DFT results

* CsPbBr₃ [I4/mcm]: PBE0-1/3 (remark: doubtful: it includes the strain energy of another functional's geometry) energy relative to the Pnma phase 1.67 meV/atom
* In₂Al₄As₃P₃ [P3m1], -1.5% biaxial strain in the (0001) plane: HSE06 ε_zz (z normal to the (0001) plane) 0.806 %